DFT-PBEsol gives Zr₂CN (space group Imma, no. 74) a calculated band gap of 0.00 eV. DFT-PBE gives Ti₂HfBa₃O₉ (space group Pmm2, no. 25) ((100) plane strained biaxially by -2.4%) a calculated band gap of 2.20 eV. GFN1-xTB (tight binding) predicts that Si₂CGe (space group R3m, no. 160) (under uniaxial strain of +0.75% in the [112̄0] direction) has a density of states within about 0.2 eV of the Fermi level of 0.114 states/eV per atom, an energy relative to the unstrained cell of 0.359 meV/atom and a uniaxial stress, positive in tension of 1.035 GPa. DFT (LDA) gives ReMoS₂Se₂ (space group P6̄m2, no. 187) a volume of 18.2 Å³ per atom. DFT-HSE06 predicts that Ti₂SrBaO₆ (space group Fm3̄m, no. 225) ((001) plane strained biaxially by -4.5%) has a calculated band gap of 3.13 eV. In the lab, Ba0.5Sr0.5TiO3 (alloy, Pm-3m) shows an optical gap of 3.2 eV (film, spin-coated at 8000 rpm on Si(100), annealed 850 C, reflectance Tauc plot). PET-MAD-S 1.6 (machine-learned potential) gives Zr₃Si₃N₈ (space group P6̄, no. 174) ((0001) plane strained biaxially by -0.8%) a volume of 13.4 Å³ per atom. DFT-PBEsol predicts that PdPt₂Co₃ (space group P4/mmm, no. 123) has a net moment of 1.10 μB per atom. PET-OMat-S (machine-learned potential) gives Fe₇NiB₄ (space group Cmm2, no. 35) an energy of formation of -0.29 eV per atom. DFT-PBEsol predicts that VHfO₄ (space group Pc, no. 7) has a volume of 10.4 Å³ per atom. SCAN predicts that Fe5Pt3 (space group Im-3m) has a density of states within about 0.2 eV of the Fermi level of 1.022 states/eV per atom, a spin polarisation near the Fermi level of -72.41 % and a largest spin moment on one atom of 3.214 μB. DFT-PBE predicts that CoFe₇ (space group C2/m, no. 12) (under uniaxial strain of -1.5% in the [001] direction) has a longest distance from Co to its first shell of neighbours of 2.463 Å and a mean transverse strain of 0.368 %. DFT (LDA) predicts that CeO₂ (space group P4₂/mnm, no. 136) has a lowest optical phonon at the zone centre (negative if imaginary) of 30.27 cm⁻¹ and a mean electronic relative permittivity of 6.376. As measured, CeO2 (fluorite, Fm-3m) has an electronic permittivity of 5.31. DFT-PBE gives alpha-Ti (space group P6₃/mmc, no. 194) ((0001) plane strained biaxially by -2.4%) a strain normal to the (0001) plane of 1.924 %. MACE-MPA-0 (machine-learned potential) gives CuPt₂ (space group I4/mmm, no. 139) an energy of formation of -0.10 eV per atom. DFT (LDA) predicts that Al₄Sb₃Bi (space group Pmm2, no. 25) has a volume of 28.9 Å³ per atom. optB88-vdW predicts that Hg₂Mg₅O₇ (space group R3̄m, no. 166) has a mean electron mass of 0.28 electron masses.